Computed values

We ran r2SCAN+rVV10 on LiGe$_2$Br$_5$(011) (space group Imm2) and found that its surface energy is 0.15 J/m².
When ZnGa$_2$GeN$_4$ (space group I-42m) (temperature: 300) is calculated with Boltzmann equation in PET-MAD, on a structure that the potential relaxed and DFT didn't, the share of the lattice thermal conductivity that is tunnelling between modes at 300 K by the Boltzmann equation in a learned potential is 0.32 %, the share of the heat-carrying phonons' scattering that is by four-phonon collisions at 300 K by the Boltzmann equation in a learned potential is 3.6 %, the free path beyond which half of the heat is carried at 300 K by the Boltzmann equation in a learned potential is 329.2 nm, the lattice thermal conductivity along a at 300 K by the Boltzmann equation in a learned potential is 90.11 W/(m K), the lattice thermal conductivity along b at 300 K by the Boltzmann equation in a learned potential is 90.11 W/(m K) and the lattice thermal conductivity along c at 300 K by the Boltzmann equation in a learned potential is 92.06 W/(m K).
We ran r2SCAN+rVV10 on GaSCl (space group P3m1) and found that its computed band gap is 3.10 eV.
When Cu$_2$SCl (space group P-4m2) is calculated with r2SCAN, the contrast of the reflectance between polarisations at 555 nm is 11 points.
When ThBi$_2$ (space group P4/nmm) is calculated with r2SCAN+rVV10, the computed band gap is 0.00 eV.
We ran r2SCAN on MnGeO$_4$ (space group P2$_1$/c) and found that its magnetic moment is 0.00 μB per atom.
When the (331) surface of Cu (space group Fm-3m) is calculated with r2SCAN, the work function is 4.45 eV. Experiment gives Cu (Fm-3m) a work function of 4.65 eV (clean metal electrode).
When RbNi$_2$P$_2$ (space group I4/mmm) is calculated with r2SCAN, the bulk modulus is 47 GPa.
When Pb2Bi2O7 (space group Cc) is calculated with r2SCAN, the shear modulus is 51 GPa and the Young's modulus is 127 GPa.
We ran strained cells' stresses (r2SCAN+rVV10) on Pb$_2$SeS (space group R-3m) (temperature: 600, bands: hse06, carriers: holes, doping: 19) and found that its longitudinal modulus, as AMSET was given it is 99 GPa.
We ran r2SCAN, without spin-orbit coupling, over all directions on Ba3Sn3Si2O13 (space group P-62m) and found that its electron effective mass is 0.38 electron masses.
We ran r2SCAN+rVV10 on HgSbP (space group P3m1) and found that its computed band gap is 0.00 eV.